We ran rev-vdW-DF2 on the band of the bend of SH bonded to Hf (mixed with the bend of OH bonded to Hf and Si; one mode per cell) at the reacting site after the step O-Hf(OMe)3* + H2S → O-Hf(OMe)2(SH)* + MeOH (earlier: Hf(OMe)4 monomer binds at O-H and loses OMe as MeOH) on OH-terminated α-cristobalite SiO2(101) with 4.9 single Si-OH groups per nm² (1.6 nm² cell) (remark: not checked against measurements; the product may have lower forms; less sure, as it couples to atoms that were held) and found that its infrared intensity (per cell, field normal to the surface) is 5.7 km/mol. We ran HSE06-D3(BJ) on the band of the bend of NH bonded to two Si (one mode per cell) at the reacting site after the step N-H* + SiMe3(NMe2) → N-SiMe3* + HNMe2 on β-Si3N4(10-10) surface terminated with 4.5 NH2 and 4.5 NH per nm² (1.3 nm² cell) (remark: not checked against measurements; the product may have lower forms) and found that its infrared intensity (per cell, field normal to the surface) is 70 km/mol.